Computed values

β-Si3N4(0001) (6.0 NH2/nm², 6.0 NH/nm²), O atom (bonded to C and Hf; one of 4 alike) of intact adsorbed Hf(OEt)4, adsorption density 0.67 nm⁻² | r2SCAN ΔSCF on r2SCAN+rVV10 geometries (remark: not checked against measurements) | core-level O 1s binding-energy shift (relative to O bonded to C and Hf in gaseous Hf(OEt)4, a mean over 4 such atoms) -1.45 eV | initial-state part of the O 1s shift (relative to O bonded to C and Hf in gaseous Hf(OEt)4, a mean over 4 such atoms) -0.60 eV | final-state (screening) part of the O 1s shift (relative to O bonded to C and Hf in gaseous Hf(OEt)4, a mean over 4 such atoms) -0.85 eV
(101) surface of α-cristobalite SiO2 with a single-silanol density of 4.9 nm⁻², etch step (*NH)SiF(CH3)2 + HF(g) + NH3(g) → *NH2 + NH3(g) + SiF2(CH3)2(g) (HF breaking the last Si-N back bond, with NH3 as the proton's relay), A_cell = 1.63 nm² | HSE06-D3(BJ)//r2SCAN+rVV10 with a CCSD(T) cluster correction (remark: r2SCAN+rVV10 missed its lab check on barriers; a higher saddle may lie on the way) | transition-state energy relative to the separated reactants -0.75 eV | energy barrier for the back reaction from the adsorbed product complex 0.45 eV
BiSbTe3 in P2/m, Re dopant on a Sb site, ordered phase of the alloy | r2SCAN+rVV10 (remark: the spin is unsure) | number of unpaired electrons in the +1 charge state 3 | number of unpaired electrons in the 0 charge state 2 | Re site-projected magnetic moment inside the PAW augmentation sphere, defect charge +1 2.09 μ_B | Re site-projected magnetic moment inside the PAW augmentation sphere, defect charge 0 1.48 μ_B
hexagonal GeO2, pair made of an Al dopant on a Ge site and a Si dopant on a Ge site, charge +1, spin 1, about C1 symmetry, nucleus: O with 1 Al at 1.84 Å and 1 Ge at 1.86 Å, with the most spin | HSE | isotropic ¹⁷O hyperfine constant A_iso -24.9 MHz | ¹⁷O anisotropic hfi parameter (A∥ − a)/2 -64.2 MHz | ¹⁷O CQ -13.4 MHz | quadrupole asymmetry parameter 0.69 | atomic spin population (Voronoi partitioning) 0.864 electrons | integrated s spin density inside the atomic PAW sphere 0.013 electrons
clean C54 TiSi2(001) surface, surface Ti atom (bonded to 8 Si, and to C of the adsorbate; 0.1 Å below the adsorbate-free surface's top heavy atom; one of 2 alike) beside intact adsorbed CF, adsorption density 0.64 nm⁻² | RPBE ΔSCF on r2SCAN+rVV10 geometries (remark: its lab check passed, but had no case like this; the thin slab distorts; the surface is metastable, as it has a lower form; its calibration, in a metal, may not carry over; at best metastable, as a reacted form is lower) | EB(Ti 2p3/2) (EF = 0, calibrated to one experimental line) 453.79 eV
initially bare Si(111), with adatoms and rest atoms (2×2), after adsorbing 3.9 Cl per nm², reaction Cl(g) → Cl(surface), 1.53 nm² cell | RPBE//r2SCAN+rVV10 (remark: r2SCAN+rVV10 missed its lab check on metals) | mean reaction energy between zero coverage and this coverage -3.67 eV
CH3/CoSi2(111) (Si termination, CO precoverage 3.6 nm⁻²), slab cell with a surface area of 1.12 nm² | rev-vdW-DF2 | nearest-neighbour C_ads–Si_surf distance 1.90 Å | length of the C–H bond in the adsorbed state 1.10 Å
HfO2 in Pca21, Ta dopant on a Hf site, charge -2, spin 1/2, about C1 symmetry, nucleus: Ta with 6 O at 2.06 to 2.37 Å, part of the defect and with the most spin | DD-PBE0 on HSE06 geometries (remark: transition-metal guests' couplings missed their lab check; this charge is never the stable one; the electron may be partly the host's own; the orbital term is left out, and may be large; the isotropic part lacks core polarization) | dipolar hyperfine coupling constant of ¹⁸¹Ta (T in A∥ = a_iso + 2T) 47.2 MHz
amorphous Al2O3 on amorphous InGaZn4O7, added N atom (bonded to 2 Al at 1.84 to 1.94 Å, 1 Ga at 1.97 Å and 1 Zn at 2.00 Å; 1.2 Å into the amorphous Al2O3 from the interface) at an O vacancy with 2 N in place of 2 O beside it (charge +3; spin moment 1 μB; 1.3 Å into the amorphous Al2O3 from the interface) in a stack | HSE06 ΔSCF (remark: atoms' shifts narrowly missed their lab check; one small model of the interface; the mean of any spin-split line; includes a wider rearrangement of the stack; atoms move off their sites) | core-level N 1s binding energy (on a scale that puts the mean O 1s line of the amorphous Al2O3 at 531 eV, calibrated to one measured line of each element) 397.61 eV
amorphous In-Zn oxide (In:Zn = 1:5), O atom (bonded to 1 In and 2 Zn; to 1 In and 3 Zn without the defect; 3.09 Å from the defect) at an O vacancy (charge 0; the missing O was bonded to 1 In and 3 Zn; nearest metals Zn at 1.7 Å, Zn at 1.7 Å, Zn at 1.7 Å, In at 2.5 Å and In at 3.4 Å) | HSE06 on r2SCAN geometries (remark: such values missed their lab check; a learned potential made the glass; the sign means little, as η is near 1) | ¹⁷O C_Q 4.11 MHz
Co in P63/mmc, under uniaxial strain perpendicular to (11-20), in-plane lattice parameters fixed | GGA-PBEsol (remark: past the first instability in PBEsol) | d(Co–Co) (most elongated Co–Co bond, tensile strain ε = 48%) 3.637 Å | d(Co–Co) (most elongated Co–Co bond, tensile strain ε = 49.5%) 3.674 Å | d(Co–Co) (most elongated Co–Co bond, tensile strain ε = 50.2%) 3.692 Å | d(Co–Co) (most elongated Co–Co bond, tensile strain ε = 51%) 3.711 Å | d(Co–Co) (most elongated Co–Co bond, tensile strain ε = 54%) 3.784 Å | d(Co–Co) (most elongated Co–Co bond, tensile strain ε = 57%) 3.858 Å
N substituting for Si near the interface between Si4O5N2 and Si(001), 2.1 Å on the silicon side of interface no. 1 | TASK (remark: one site in one model; shallow levels aren't counted; includes a wider rearrangement of the stack) | charge state of lowest formation energy with EF at the silicon valence band edge 1 e | equilibrium charge state at EF = EC in Si -1 e
zinc-blende GeSi, Nb dopant on a Si site, an ordered alloy, charge -1, spin 1, about Td symmetry, nucleus: Si with 4 Ge at 2.40 Å, 6.79 Å from the atom with the most spin, mean of 12 alike, the lower in isotropic coupling's size of 2 such | PBEsol on HSE06 geometries | atomic spin population (Voronoi partitioning) 0.001 electrons
hexagonal La2O3 in P-3m1, pair made of a F dopant on an O site and a vacant La site, charge -3, spin 1/2, on the O site with 4 La at a mean 2.39 Å, about Cs symmetry, nucleus: La with 7 O at 2.32 to 2.72 Å, 6.75 Å from the atom with the most spin | HSE (remark: hardly checked against measurements for such a metal; the orbital term is left out, and may be large; the isotropic part lacks core polarization) | ¹³⁹La isotropic hyperfine coupling constant 16.9 MHz | lanthanum-139 axial hyperfine parameter b (with A∥ = a + 2b) -0.33 MHz
aqueous cleavage of the Ge-Si bond of Ge(OH)2-Si on an edge of a ten-atom cage cut from silicon and capped with H, as on a (100) face, with Si elsewhere (a cluster model of SiGe) by water, direct pathway with no adduct intermediate, in pure water, 3 extra water molecules treated explicitly | ωB97M-V/SMD//B3LYP-D4 (remark: this method missed its lab check) | electronic energy ΔE of the prereaction complex referenced to the free reactants -46.4 kJ mol⁻¹ | electronic energy of intermediate IM (target bond cleaved, entering group bonded to the central atom) measured from the separated-reactant limit 74.3 kJ mol⁻¹ | Eel(TS2, H transfer) − Eel(separated reactants) 90.8 kJ mol⁻¹ | electronic energy of the post-reactive complex measured from the reactants at infinite separation -33.9 kJ mol⁻¹
amorphous Ga-Zn oxide (Ga:Zn = 1:5), O atom (neighbours Zn at 1.93 Å (which has 4 O), Zn at 2.01 Å (5 O), Zn at 2.04 Å (4 O), Zn at 2.08 Å (4 O)), defect-free, quenched sample 4, 1 eV broadening, energy scale calibrated to ZnO's measured peak | r2SCAN with a full core hole (remark: not checked against measurements; a learned potential made the glass) | O K-edge absorption intensity at the top of peak 1 of 2 (as a cross section) 1.00 Mb | O K-edge XANES peak height (absolute cross section, 2nd of 2 peaks) 0.70 Mb
SiMe3Cl adsorbed on GaN(0001), with three F for every four top Ga atoms, coverage 0.95 per nm², intact | RPBE-D3//r2SCAN+rVV10 (remark: not checked against measurements; the slab has an unscreened polarization field; at best metastable, as a reacted form is lower in r2SCAN+rVV10; a bond of the surface opens) | adsorption energy E_ads (negative = exothermic) -1.24 eV
H-terminated 4H-SiC(000-1) with one H bonded to every topmost C, recoil ejection of Si from the surface, single trajectory, Si bonded to 4 C atoms of the slab and 1.70 Å lower than the highest atom, given 17.81 eV of kinetic energy along the outward normal, 0.98 nm² supercell, T = 0 K | r2SCAN molecular dynamics | potential energy gain after 4.98 fs 2.21 eV | potential energy gain after 10.49 fs 4.26 eV | potential energy gain after 15.54 fs 5.18 eV | potential energy gain after 22.23 fs 8.30 eV | potential energy gain after 30.23 fs 10.76 eV | potential energy gain after 39.55 fs 13.62 eV
HCOOH* → CHOH* + O* on Cp-precovered Rh(111) (1.9 Cp/nm²), slab cell with a surface area of 1.57 nm² | harmonic transition-state theory on rev-vdW-DF2 (remark: this method missed its lab check on clean surfaces' barriers) | log10 kb (s⁻¹ per site, unit coverages) at 300 °C 6.0
SiH3CH3* dissociating into CH3* and SiH3* on Si-terminated RhSi (MnP type) (011) (indexed with b < a < c) precovered with 12.6 Si per square nanometre, slab cell with a surface area of 1.58 nm² | r2SCAN+rVV10//rev-vdW-DF2 (remark: the same calculation in rev-vdW-DF2 missed its lab check on clean surfaces' barriers; the search may have missed a lower arrangement of the layer; it binds differently on the clean surface) | change in apparent activation energy relative to the clean surface, both measured from the gas phase -0.11 eV
tetragonal (P42/nmc) ZrO2 with Sc on 12.5% of the cation sites and W on 6.25% of the cation sites, stress-free, one quasi-random Zr26Sc4W2O64 cell | r²SCAN (remark: not checked against measurements; the tetragonal cell is distorted, and is tetragonal only on average) | mean optical dielectric constant 5.08
monoclinic ZrO2 in P21/c, Cl on O's site next to Mg on Zr's site, charge -2, spin 1/2, on the O site with 3 Zr at a mean 2.09 Å, about C1 symmetry, nucleus: Zr with 7 O at 2.07 to 2.27 Å, 3.18 Å from the atom with the most spin | HSE (remark: hardly checked against measurements for such a metal; much of the isotropic part may be the PAW potential's error; the isotropic part is numerically unsure by about 3 MHz; the orbital term is left out, and may be large; the isotropic part lacks core polarization) | ⁹¹Zr principal hyperfine coupling constant of smallest magnitude 15.6 MHz | ⁹¹Zr hyperfine interaction tensor eigenvalue of second-largest magnitude 33.1 MHz | ⁹¹Zr principal hyperfine coupling constant of largest magnitude 39.5 MHz
protolytic elimination of CH4 from Ga(CH3)2Cl + HCl to form Ga(CH3)Cl2 in the gas phase | ωB97X-D3(BJ) | ΔS‡ (298 K, 1 bar, singlet path, vs. separated reactants) -139.7 J/(mol K) | ZPE correction to the singlet barrier height measured from the isolated reactants 0.5 kJ mol⁻¹
(001) CuCl2, reaction Cu(CNCH3)* + 2 Cl* → Cu vacancy + CuCl2(CNCH3)(g) at a top Cu atom (originally bonded to 4 Cl), 1.67 nm² slab cell | r2SCAN+rVV10 (remark: not checked against measurements; a lower magnetic state may exist; a structure isn't fully relaxed; another spin state is close in energy; includes a change of distant moments; its electronic state is in doubt) | desorption energy (E_des) of the etch product 2.44 eV
reaction CH3CH2I* → CH2CH2I* + H* on Ru(0001) precovered with 1.3 DMPD per nm², 1.59 nm² cell, dmpd: 2,4-dimethylpentadienyl | RPBE//rev-vdW-DF2 (remark: any barrier to entering the layer is left out; the saddle is mainly another motion than the bond's breaking; a reactant or product has no intact minimum; further bonds break past the saddle) | transition-state energy relative to the gas-phase reactant 0.00 eV
AlN in P63mc, Cr replacing Al at a mixed edge–screw threading dislocation with an a+c Burgers vector, 1/3⟨11-23⟩(1-100) slip system, dislocation line along [0001], lowest-energy core configuration found, 1 defect per 10.0 Å of dislocation length | dielectric-dependent r2SCAN hybrid on r2SCAN geometries (remark: the same calculation in r2SCAN missed its lab check in Si; may not be converged with the cell's size) | binding energy to the dislocation in charge state 0 (positive = attractive) 1.64 eV
rutile TiO2 in P42/mnm, Mg on Ti's site next to interstitial H, charge 0, spin 1/2, about C1 symmetry, nucleus: O with 3 Ti at 1.93 to 1.98 Å, 2.69 Å from the atom with the most spin | HSE (remark: this charge is never the stable one) | isotropic ¹⁷O hyperfine constant A_iso -3.95 MHz | ¹⁷O anisotropic hfi parameter (A∥ − a)/2 -3.87 MHz | ¹⁷O CQ 1.72 MHz | quadrupole asymmetry parameter 0.62 | atomic spin population (Voronoi partitioning) 0.020 electrons | integrated s spin density inside the atomic PAW sphere 0.001 electrons
GaAl7N8 in Cm, vanadium (V, which isn't a vacancy) on Ga's site, an ordered alloy | HSE (remark: this method missed its lab check) | highest stable defect charge state 2 e | lowest thermodynamically stable charge state -1 e
interstitial Cd atom in porous organosilicate glass (SiCOH) with two methyls per three Si atoms, q = 0, mean over supercells | PBEsol on r2SCAN geometries (remark: not checked against measurements; the glass is a bond-switching model) | ΔE‡ for 10 Å migration from the lowest-energy site 0.05 eV
W substituting for Al at the Σ11 (113)[1-10] symmetric tilt grain boundary in L12 Al3Sc, 0.9 solute atoms per nm² | r²SCAN (remark: not checked against measurements) | segregation energy relative to the equivalent site in bulk Al3Sc (negative if bound), most stable site -0.17 eV
AsGa, pair made of a Se dopant on an As site and a vacant As site, total magnetic moment 0 μB for q = 0 and 1 μB for q = -1 | HISS + one-dimensional multiphonon theory with HSE06 coupling (remark: one charge is never the lowest (negative U); the same atoms are lower as another defect; it has rearranged away from the named sites; one vibration describes it poorly; depends on where the coupling is taken; such values missed their lab check badly, and real capture can be far faster) | electron capture cross-section σn at 300 K via direct multiphonon emission, defect charge q = 0 before capture 4.9e-20 cm²
NbAs in I41md, cleavage on the (001) plane, NbAs-type structure, cut between atomic planes 1.97 Å apart, with Nb outermost on one side and As on the other | PBEsol on rescaled r2SCAN geometries (remark: not checked against measurements; the clean faces are a reconstruction, which may need heat to form) | relaxed work of separation W_sep in the 1×1 surface cell (both surfaces combined) 2.60 J m⁻²